Compound  Case  Theory  Remark  Result
F/Si(100)-(2×1) (1 ML, one F per dimer atom)  N atom (bonded to 2 C and Ta, and to Si of the surface) of intact adsorbed Ta(NMe2)5, coverage = 0.85/nm2  r2SCAN ΔSCF on r2SCAN+rVV10 geometries  its lab check passed, but had no case like this; at best metastable, as a reacted form is lower  core-level N 1s binding energy (from the vacuum level of the adsorbate-free surface, calibrated to one measured line) 405.11 eV
α-cristobalite SiO₂(101) surface with 4.9 single silanol groups per nm²  band of the Si-O stretch of OH bonded to Si and Zr (one mode per cell) at the reacting site before the step Zr-O-H* + HfCl4 → Zr-O-HfCl3* + HCl (earlier: ZrCl4 binds at O-H and loses Cl as HCl, then H2O replaces the grafted group's Cl with OH, releasing HCl (three times)), cell covering 1.6 square nanometres  rev-vdW-DF2  -  mean length of the stretching bonds 1.679 Å
monoclinic hafnia  Ti-on-Hf substitution paired with an O vacancy, O sublattice position coordinated by 3 Hf atoms, mean separation 2.08 Å, total spin magnetization 0 μB (charge state +2), 1 μB (charge state +1)  HISS  this method missed its lab check  transition level above valence band (+2/+1) 3.28 eV; transition level below conduction band (+2/+1) 3.29 eV
amorphous mixed oxide of indium, gallium and zinc in the atomic proportions 3:2:1  In atom (neighbours O at 2.07, 2.08, 2.15 and 2.26 Å; nearest metal Ga at 2.93 Å; 2.93 Å from the defect) at an O vacancy holding one H (charge 0; as H on metal; the missing O was bonded to 4 In; nearest metals In at 2.1 Å, In at 2.1 Å, In at 2.1 Å, In at 2.6 Å and In at 2.9 Å)  r2SCAN  a learned potential made the glass; it may ionize in a larger cell; this form is never the stable one in HSE06  net s spin on the atom (in its PAW sphere) 0.062 electrons; net p spin on the atom (in its PAW sphere) 0.067 electrons; net d spin on the atom (in its PAW sphere) 0.013 electrons
Ti(C₆H₆)₂* → Ti(C₆H₆)* + C₆H₆* step on Si-terminated C54 TiSi₂(111) at an Cl pre-coverage of 8.8 nm⁻²  1.82 nm² of surface per periodic cell  r2SCAN+rVV10//rev-vdW-DF2  the same calculation in rev-vdW-DF2 missed its lab check on clean surfaces' barriers; the layer has a lower arrangement that the search missed; the barrier may be far too high, as the path may not begin at the reactant's lowest pose; the surface itself rearranges; the layer rearranges into a higher form than its reference, and a lower one may exist; may include a further rebuilding of the surface; any barrier to entering the layer is left out; DFT didn't follow the whole path  energy of the transition state relative to the gas-phase reactant -1.15 eV
third saddle point along the reaction coordinate for Sc–O cleavage by HF₂⁻ in water (Sc₂O₃ modeled as a ScF₂(H₂O)-OSc(OH)₂(H₂O) cluster)  3 further explicit waters, etchant at 1 mol/L, a path on which the metal first binds the new group; at this point: 2 H transfers  ωB97M-V/SMD//B3LYP-D4  -  Sc-O Wiberg bond order (bond to the leaving group) 0.21; intrinsic atomic orbital charge on the central Sc 1.44 e; intrinsic atomic orbital charge on the leaving O -0.71 e
amorphous In-Ga-O with In:Ga = 1:5  O atom (bonded to 2 In and 1 Ga; to 1 In and 2 Ga without the defect; 2.41 Å from the defect) at an O vacancy (charge +2; the missing O was bonded to 1 In and 2 Ga; nearest metals Ga at 2.4 Å, Ga at 2.6 Å, In at 2.6 Å, In at 3.0 Å and Ga at 3.1 Å)  LAK on r2SCAN geometries  such values missed their lab check; a learned potential made the glass; includes a lasting rearrangement of the glass  quadrupole coupling C_Q of ¹⁷O 4.60 MHz
amorphous Si₃N₄ with NH₂ and NH (rearranged configuration)  one impact of a neutral 50 eV Ar atom, normal incidence, impact parameter 1.32 Å to N (3.1 Å below the top) and 1.86 Å to another N (2.8 Å below the top), slab at 0 K, depths below the host's highest atom, negative above it  r2SCAN molecular dynamics  one trajectory, not a mean; a learned potential made the glass  kinetic energy of the slab (at 260 fs) 9.33 eV